DFT results

formula & system & functional & remark & result \\
\hline
silanol-terminated SiO₂ (α-cristobalite, (101) face) with 4.9 single ≡Si–OH sites per nm² & surface O atom (bonded to H and Si, and to Mg of the adsorbate; 0.1 Å above the adsorbate-free surface's top heavy atom) beside intact adsorbed Mg(EtCp)2, coverage 0.61 per nm² & HSE06 ΔSCF on r2SCAN+rVV10 geometries & its lab check passed, but had no case like this & core-level O 1s binding energy (from the vacuum level of the adsorbate-free surface, calibrated to one measured line) 538.65 eV; core-level O 1s binding-energy shift (relative to the substrate's own line) 0.70 eV \\
clean α-Al₂O₃(0001) surface & surface O atom (bonded to 3 Al, and to Zr of the adsorbate; 0.1 Å below the adsorbate-free surface's top heavy atom; one of 3 alike) beside intact adsorbed Zr(NMe2)4, coverage 0.73 per nm² & PBEsol ΔSCF on r2SCAN+rVV10 geometries & its lab check passed, but had no case like this & core-level O 1s binding energy (from the vacuum level of the adsorbate-free surface, calibrated to one measured line) 535.79 eV; core-level O 1s binding-energy shift (relative to the substrate's own line) 0.33 eV \\
amorphous HfO2 with 6.7 OH per nm² & surface O atom (bonded to 3 Hf, and to In of the adsorbate; 2.5 Å below the adsorbate-free surface's top heavy atom) beside intact adsorbed InMe3, coverage 0.84 per nm² & r2SCAN ΔSCF on r2SCAN+rVV10 geometries & its lab check passed, but had no case like this; one small patch, and a learned potential made the glass & core-level O 1s binding energy (from the vacuum level of the adsorbate-free surface, calibrated to one measured line) 534.38 eV; core-level O 1s binding-energy shift (relative to the substrate's own line) 0.03 eV; initial-state part of the O 1s shift (relative to the substrate's own line) 0.23 eV; final-state (screening) part of the O 1s shift (relative to the substrate's own line) -0.20 eV \\